First-principles data

According to detailed balance with unit sticking on rev-vdW-DF2, CH<sub>3</sub>OH adsorbed on the Al-terminated Al<sub>3</sub>Ti(110) surface (remark: this method missed its lab check on binding energies) has a lg(k<sub>des</sub>/s⁻¹) at T = 200 °C of 9.3, a lg(k<sub>des</sub>/s⁻¹) at T = 300 °C of 10.4 and a lg(k<sub>des</sub>/s⁻¹) at T = 400 °C of 11.1.

At the detailed balance with unit sticking on rev-vdW-DF2 level, Sc(N(CH3)2)3 adsorbed on Sc/Si-terminated ScSi(010) (axes c < a < b) (remark: this method missed its lab check on binding energies; the program warned about an electronic state) shows a lg(k<sub>des</sub>/s⁻¹) at T = 200 °C of -20.5, a lg(k<sub>des</sub>/s⁻¹) at T = 300 °C of -13.5 and a lg(k<sub>des</sub>/s⁻¹) at T = 400 °C of -8.7.

At the detailed balance with unit sticking on rev-vdW-DF2 level, dmbd adsorbed on Ru(10-11) (dmbd: 2,3-dimethylbutadiene) (remark: this method missed its lab check on binding energies) shows a lg(k<sub>des</sub>/s⁻¹) at T = 200 °C of -10.8, a lg(k<sub>des</sub>/s⁻¹) at T = 300 °C of -5.7 and a lg(k<sub>des</sub>/s⁻¹) at T = 400 °C of -2.1.

According to detailed balance with unit sticking on optB88-vdW//rev-vdW-DF2, Al(CH3CH(CH2)CH3)2(N(CH3)2) adsorbed on Al-terminated γ-TiAl(110) (remark: the same calculation in rev-vdW-DF2 missed its lab check on binding energies) has a lg(k<sub>des</sub>/s⁻¹) at T = 200 °C of -0.3, a lg(k<sub>des</sub>/s⁻¹) at T = 300 °C of 3.2 and a lg(k<sub>des</sub>/s⁻¹) at T = 400 °C of 5.6.

According to detailed balance with unit sticking on rev-vdW-DF2, CH3NH2 adsorbed on Cu(111) (remark: this method missed its lab check on binding energies) has a lg(k<sub>des</sub>/s⁻¹) at T = 200 °C of 8.3, a lg(k<sub>des</sub>/s⁻¹) at T = 300 °C of 9.6 and a lg(k<sub>des</sub>/s⁻¹) at T = 400 °C of 10.5.

According to detailed balance with unit sticking on rev-vdW-DF2, Al(CH3)2Cp adsorbed on Al/Ni-terminated NiAl(110) (remark: this method missed its lab check on binding energies) has a lg(k<sub>des</sub>/s⁻¹) at T = 200 °C of 6.0, a lg(k<sub>des</sub>/s⁻¹) at T = 300 °C of 8.3 and a lg(k<sub>des</sub>/s⁻¹) at T = 400 °C of 9.8.

According to detailed balance with unit sticking on optB88-vdW//rev-vdW-DF2, H<sub>2</sub>(ads) on TiSi(210) (Si-term., b < c < a) (remark: the same calculation in rev-vdW-DF2 missed its lab check on binding energies) has a lg(k<sub>des</sub>/s⁻¹) at T = 200 °C of 11.6, a lg(k<sub>des</sub>/s⁻¹) at T = 300 °C of 12.1 and a lg(k<sub>des</sub>/s⁻¹) at T = 400 °C of 12.4.

At the detailed balance with unit sticking on rev-vdW-DF2 level, H<sub>2</sub>/PtSi(011), Si-terminated, axes b < a < c (remark: this method missed its lab check on binding energies) shows a lg(k<sub>des</sub>/s⁻¹) at T = 200 °C of 11.8, a lg(k<sub>des</sub>/s⁻¹) at T = 300 °C of 11.7 and a lg(k<sub>des</sub>/s⁻¹) at T = 400 °C of 11.6.

According to detailed balance with unit sticking on optB88-vdW//rev-vdW-DF2, SiI4 adsorbed on Mo/Si-terminated tetragonal MoSi2(110) (remark: the same calculation in rev-vdW-DF2 missed its lab check on binding energies) has a lg(k<sub>des</sub>/s⁻¹) at T = 200 °C of -16.7, a lg(k<sub>des</sub>/s⁻¹) at T = 300 °C of -10.9 and a lg(k<sub>des</sub>/s⁻¹) at T = 400 °C of -6.8.

According to detailed balance with unit sticking on r2SCAN+rVV10//rev-vdW-DF2, Al(C₅H₅)(N(CH<sub>3</sub>)<sub>2</sub>)2 adsorbed on the CoAl(110) slab with both Al and Co in its terminating layer (remark: the same calculation in rev-vdW-DF2 missed its lab check on binding energies; the program warned about an electronic state; the slab's lower magnetic state isn't used) has a lg(k<sub>des</sub>/s⁻¹) at T = 200 °C of -20.6, a lg(k<sub>des</sub>/s⁻¹) at T = 300 °C of -13.3 and a lg(k<sub>des</sub>/s⁻¹) at T = 400 °C of -8.1.

According to detailed balance with unit sticking on r2SCAN+rVV10//rev-vdW-DF2, cyclo-C(CCH)CHCHCHCHCH_ads at the Mo(110) surface (remark: the same calculation in rev-vdW-DF2 missed its lab check on binding energies) has a lg(k<sub>des</sub>/s⁻¹) at T = 200 °C of -46.3, a lg(k<sub>des</sub>/s⁻¹) at T = 300 °C of -34.8 and a lg(k<sub>des</sub>/s⁻¹) at T = 400 °C of -26.8.

At the detailed balance with unit sticking on rev-vdW-DF2 level, HMe-amd adsorbed on Al/Ir-terminated IrAl(110) (HMe-amd: N,N'-dimethylacetamidine) (remark: this method missed its lab check on binding energies) shows a lg(k<sub>des</sub>/s⁻¹) at T = 200 °C of 3.3, a lg(k<sub>des</sub>/s⁻¹) at T = 300 °C of 6.2 and a lg(k<sub>des</sub>/s⁻¹) at T = 400 °C of 8.3.

At the detailed balance with unit sticking on optB88-vdW//rev-vdW-DF2 level, Si<sub>2</sub>Cl<sub>6</sub>/IrSi(011), Si-terminated, axes b < a < c (remark: the same calculation in rev-vdW-DF2 missed its lab check on binding energies) shows a lg(k<sub>des</sub>/s⁻¹) at T = 200 °C of 9.9, a lg(k<sub>des</sub>/s⁻¹) at T = 300 °C of 11.0 and a lg(k<sub>des</sub>/s⁻¹) at T = 400 °C of 11.8.

According to detailed balance with unit sticking on r2SCAN+rVV10//rev-vdW-DF2, SiCl<sub>3</sub>N(CH<sub>3</sub>)<sub>2</sub> adsorbed on the Si-terminated CoSi<sub>2</sub>(111) surface (remark: the same calculation in rev-vdW-DF2 missed its lab check on binding energies) has a lg(k<sub>des</sub>/s⁻¹) at T = 200 °C of 11.2, a lg(k<sub>des</sub>/s⁻¹) at T = 300 °C of 12.2 and a lg(k<sub>des</sub>/s⁻¹) at T = 400 °C of 13.0.

According to detailed balance with unit sticking on optB88-vdW//rev-vdW-DF2, Al(N(CH<sub>3</sub>)<sub>2</sub>)Br<sub>2</sub>(ads) on Al<sub>3</sub>Sc(111) terminated by a mixed Al/Sc layer (remark: the same calculation in rev-vdW-DF2 missed its lab check on binding energies) has a lg(k<sub>des</sub>/s⁻¹) at T = 200 °C of -3.7, a lg(k<sub>des</sub>/s⁻¹) at T = 300 °C of 0.1 and a lg(k<sub>des</sub>/s⁻¹) at T = 400 °C of 2.8.

According to detailed balance with unit sticking on r2SCAN+rVV10//rev-vdW-DF2, SiBrI<sub>3</sub>(ads) on Si-terminated WSi<sub>2</sub>(112), tetragonal phase (remark: the same calculation in rev-vdW-DF2 missed its lab check on binding energies; an adsorbate has partly split; some starts fell apart, so it may be short-lived) has a lg(k<sub>des</sub>/s⁻¹) at T = 200 °C of -5.1, a lg(k<sub>des</sub>/s⁻¹) at T = 300 °C of -1.4 and a lg(k<sub>des</sub>/s⁻¹) at T = 400 °C of 1.2.

At the detailed balance with unit sticking on rev-vdW-DF2 level, Al(N(CH3)2)2(EtCp) adsorbed on Al-terminated RuAl(100) (remark: this method missed its lab check on binding energies) shows a lg(k<sub>des</sub>/s⁻¹) at T = 200 °C of -12.8, a lg(k<sub>des</sub>/s⁻¹) at T = 300 °C of -6.7 and a lg(k<sub>des</sub>/s⁻¹) at T = 400 °C of -2.5.

According to detailed balance with unit sticking on r2SCAN+rVV10//rev-vdW-DF2, CH3NC(CH3)NCH2 adsorbed on Al-terminated θ-CuAl2(001) (remark: the same calculation in rev-vdW-DF2 missed its lab check on binding energies) has a lg(k<sub>des</sub>/s⁻¹) at T = 200 °C of -20.6, a lg(k<sub>des</sub>/s⁻¹) at T = 300 °C of -13.7 and a lg(k<sub>des</sub>/s⁻¹) at T = 400 °C of -8.9.

According to detailed balance with unit sticking on r2SCAN+rVV10//rev-vdW-DF2, CpAl(CH₃CH(CH₂)CH₃)2 on Al/Rh-terminated RhAl(110) (remark: the same calculation in rev-vdW-DF2 missed its lab check on binding energies; some starts fell apart, so it may be short-lived) has a lg(k<sub>des</sub>/s⁻¹) at T = 200 °C of -11.4, a lg(k<sub>des</sub>/s⁻¹) at T = 300 °C of -5.9 and a lg(k<sub>des</sub>/s⁻¹) at T = 400 °C of -2.1.

At the detailed balance with unit sticking on RPBE//rev-vdW-DF2 level, CH<sub>2</sub>NH on Co(0001) (remark: the same calculation in rev-vdW-DF2 missed its lab check on binding energies) shows a lg(k<sub>des</sub>/s⁻¹) at T = 200 °C of 12.0, a lg(k<sub>des</sub>/s⁻¹) at T = 300 °C of 12.9 and a lg(k<sub>des</sub>/s⁻¹) at T = 400 °C of 13.6.

At the detailed balance with unit sticking on rev-vdW-DF2 level, SiCl<sub>2</sub>I<sub>2</sub>/RuSi(110) (CsCl-type, Ru/Si-terminated) (remark: this method missed its lab check on binding energies; some starts fell apart, so it may be short-lived) shows a lg(k<sub>des</sub>/s⁻¹) at T = 200 °C of 6.3, a lg(k<sub>des</sub>/s⁻¹) at T = 300 °C of 8.1 and a lg(k<sub>des</sub>/s⁻¹) at T = 400 °C of 9.3.

According to detailed balance with unit sticking on optB88-vdW//rev-vdW-DF2, SiH3Br adsorbed on Si-terminated ZrSi2(021) (axes c < a < b) (remark: the same calculation in rev-vdW-DF2 missed its lab check on binding energies) has a lg(k<sub>des</sub>/s⁻¹) at T = 200 °C of 10.8, a lg(k<sub>des</sub>/s⁻¹) at T = 300 °C of 11.6 and a lg(k<sub>des</sub>/s⁻¹) at T = 400 °C of 12.2.

At the detailed balance with unit sticking on r2SCAN+rVV10//rev-vdW-DF2 level, SiCl3I adsorbed on Si/Ti-terminated C54-TiSi2(131) (axes a < b < c) (remark: the same calculation in rev-vdW-DF2 missed its lab check on binding energies; an adsorbate has partly split; some starts fell apart, so it may be short-lived) shows a lg(k<sub>des</sub>/s⁻¹) at T = 200 °C of -5.6, a lg(k<sub>des</sub>/s⁻¹) at T = 300 °C of -1.8 and a lg(k<sub>des</sub>/s⁻¹) at T = 400 °C of 0.7.

According to detailed balance with unit sticking on rev-vdW-DF2, SiI<sub>3</sub>OH adsorbed on the Si-terminated Mo<sub>5</sub>Si<sub>3</sub>(110) surface (remark: this method missed its lab check on binding energies) has a lg(k<sub>des</sub>/s⁻¹) at T = 200 °C of 8.0, a lg(k<sub>des</sub>/s⁻¹) at T = 300 °C of 9.7 and a lg(k<sub>des</sub>/s⁻¹) at T = 400 °C of 10.9.